tetragonal Al$_{5}$NiCoRu$_{3}$ (P4mm), neutral N interstitial (N$_{\mathrm{i}}$), vs. pure elements, 40 atoms/cell by vdW-DF-cx (remark: doubtful: it includes the strain energy of another functional's geometry) => formation energy 0.83 eV
L12 TiPt3 (Pm-3m), Y substituting for Ti, 1 in 8 by optB88-vdW (remark: doubtful: it includes the strain energy of another functional's geometry) => substitution energy -0.89 eV
cubic MnMoWV (F$\bar{4}$3m) by mBEEF => computed gap between filled and empty levels 0.000 eV
NiScC$_{2}$, (100) film, t ≈ 8 Å, outermost Ni atoms replaced with Cu by HISS => work function 4.15 eV
tetragonal Al$_{4}$Cu$_{15}$Ag (P4/mmm) by DFT-PBEsol => density of states within about 0.4 eV of the Fermi level 0.314 states/eV per atom
monoclinic Al$_{2}$In$_{2}$P$_{3}$As (Cm), neutral vacant Al site (Va$_{\mathrm{Al}}$) (next to 4 P), vs. pure elements, 32 atoms/cell by PET-OMAD-S (machine-learned potential) => formation energy 4.49 eV
HfTi5In6 (Immm), (001) surface, 19.0 Å film by DFT-PBEsol => work function 4.15 eV
tetragonal Al$_{2}$CuPd (P4/mmm), Co substitutional on Cu (Co$_{\mathrm{Cu}}$), substitution level 1/8 by DFT-r2SCAN => density of states within about 0.4 eV of the Fermi level 0.250 states/eV per atom